DFT results

Task: estimate the DFT-r2SCAN result for HfNiSn [F-43m] (on the lattice of HfPdSn).
Answer: magnetic moment 0.00 Bohr magnetons per atom

Q: What does PET-MAD-S 1.6 (machine-learned potential) give for Na2YAuF6 [Fm-3m] (remark: without LO-TO splitting)?
A: The highest-frequency Γ mode without LO–TO splitting is 538 cm⁻¹.

Q: What does MACE-MPA-0 (machine-learned potential) give for strontium lanthanum tantalum oxide (Sr2LaTaO6) [P4/mmm, no. 123] (remark: without LO-TO splitting)?
A: The highest-frequency Γ mode without LO–TO splitting is 793 cm⁻¹.

Task: estimate the DFT-r2SCAN result for TiSiN2O [Cc, no. 9] (remark: doubtful).
Answer: hole conductivity effective mass (directional harmonic mean) 2.409 mₑ

Q: What does DFT-r2SCAN give for ordered Ge0.5Si2.5N4 [Pm, no. 6] ((010) plane strained biaxially by +1%)?
A: The calculated band-gap energy is 4.52 eV.

Q: What does DFT (LDA) give for PbSn4 [I-4m2] (remark: doubtful: it includes the strain energy of another functional's geometry)?
A: The ΔE_f is 0.08 eV/atom.

Q: What does DFT-PBEsol give for lithium palladium hydride (Li2PdH4) [I4/mmm, no. 139] ((001) plane strained biaxially by +3%)?
A: The strain-induced change in total energy is 4.032 meV atom⁻¹ and the average in-plane stress (σ_xx + σ_yy)/2 (tensile > 0) is 2.544 GPa.

Q: What does HSE06@PBE give for MgCd5O6 [P31m]?
A: The calculated band-gap energy is 1.50 eV.

Q: What does optB88-vdW give for ordered Si0.5Ge2.5C [P3m1, no. 156]?
A: The near-Fermi-level density of states (DOS, window half-width ≈ 0.2 eV) is 0.287 states/eV per atom.

Task: estimate the MS2 result for SnSi7 [P3m1] (remark: doubtful: the gap is so narrow that the bands may be crossed or inverted).
Answer: calculated lowest direct band-gap energy E_dir 0.561 eV

Task: estimate the DFT-PBEsol result for MgZn3O4 [P3m1].
Answer: hole conductivity effective mass (directional harmonic mean) 0.622 mₑ

Q: What does DFT-PBEsol give for titanium niobium nitride (TiNbN2) [P4/mmm, no. 123] ([110], [001] shear strain component = +3%)?
A: The calculated band-gap energy is 0.00 eV.

Q: What does PET-OMat-S (machine-learned potential) give for ordered AlP0.5Sb0.5 [R3m, no. 160]?
A: The frequency of the lowest Γ-point optical mode (negative values denote imaginary frequencies) is 66.55 cm⁻¹.

Task: estimate the SevenNet-l3i5+D3(BJ) (machine-learned potential) result for ordered Sn0.5Si0.5O2 [P2_1, no. 4] ((010) plane strained biaxially by -0.5%).
Answer: strain-induced change in total energy 0.130 meV atom⁻¹ and average in-plane stress (σ_xx + σ_yy)/2 (tensile > 0) -0.302 GPa

Q: What does DFT-r2SCAN give for Nb3CN2 [C2/m, no. 12] (ε_[001] = +3.6%, uniaxial)?
A: The longest C bond length in the first coordination shell is 2.211 Å and the average transverse strain is -1.065 %.

Q: What does DFT-PBEsol give for ordered HgS0.6Se0.4 [I-4m2, no. 119] (with the lattice vectors of Cd5S3Se2)?
A: The modulus of rigidity (Hill average) is 13.59 GPa, the VRH Young's modulus is 38.08 GPa, the C11 is 88.98 GPa, the C12 is 45.11 GPa, the C13 is 59.47 GPa and the C33 is 72.80 GPa.

Q: What does DFT-PBEsol give for zinc-blende cadmium monosulfide [F-43m, no. 216]?
A: The bulk modulus is 61 GPa.
In experiments on CdS (P63mc), the bulk modulus is 64.3 GPa.

Q: What does PET-OMat-S (machine-learned potential) give for Nb3WO8 [Cmmm] (-2% biaxial strain in the (010) plane)?
A: The volume per atom is 12.0 Å³ per atom.

Task: estimate the DFT-PBE result for phenacite-type trigermanium tetranitride (ε_[0001] = +0.8%, uniaxial).
Answer: volume per atom 12.8 Å³ per atom

Task: estimate the PBEsol+D3(BJ) result for As4SSe3I4 [Pm, no. 6] (remark: doubtful: it includes the strain energy of another functional's geometry).
Answer: ΔE_f -0.44 eV/atom

Task: estimate the DFT-PBEsol result for aluminum zirconium carbide (Al4Zr2C5) [R-3m, no. 166] ((0001) plane strained biaxially by +1.5%).
Answer: calculated band-gap energy 0.00 eV

Q: What does PET-OMat-S (machine-learned potential) give for Fe3Ni5 [Pmm2] (+1% biaxial strain in the (001) plane)?
A: The volume per atom is 11.3 Å³ per atom.

Task: estimate the DFT-r2SCAN result for Mn7PbO12 [Im-3].
Answer: magnetic moment 1.35 Bohr magnetons per atom

Q: What does DFT-PBEsol give for LaScB2O6 [R-3, no. 148] (ε_[11-20] = +0.75%, uniaxial)?
A: The strain-induced change in total energy is 0.286 meV atom⁻¹ and the tension-positive uniaxial stress is 1.149 GPa.